| crystal | space group | system | theory | formation energy per atom [eV atom⁻¹] |
|---|---|---|---|---|
| Y₁.₇₅Gd₀.₂₅Ti₂O₇ | Fd3̄m | statistically disordered mixed crystal | DFT (r2SCAN) | -3.64 |
| monoclinic ZrMo₂O₈ | C2/c | - | DFT (r2SCAN) | -2.54 |
| Ba₃SiO | C2/m | - | r2SCAN+rVV10 | -1.33 |
| CuTe₂Br | P2₁/c | - | r2SCAN+rVV10 | -0.24 |
| TaWS₄ (tantalum tungsten sulfide) | Pm | - | r2SCAN+rVV10 | -1.05 |
| ZnVFeO₄ | Fd3̄m | statistically disordered mixed crystal | r2SCAN+U | -2.02 |
| Hf₀.₅Sc₀.₅CoGe | Pnma | statistically disordered mixed crystal | DFT (r2SCAN) | -0.65 |
| Si0.933W0.067C | F-43m | random alloy | DFT (r2SCAN) | -0.17 |
| GaNb₄Se₈ (gallium niobium selenide) | F4̄3m | - | DFT (r2SCAN) | -0.97 |
| Sr₂Cu(BO₃)₂ | P2₁/c | - | DFT (r2SCAN) | -2.62 |
| LaGdO₂Br₂ | P4mm | - | r2SCAN+rVV10 | -3.26 |
| LuTiO3 | Pnma | - | r2SCAN+U | -3.56 |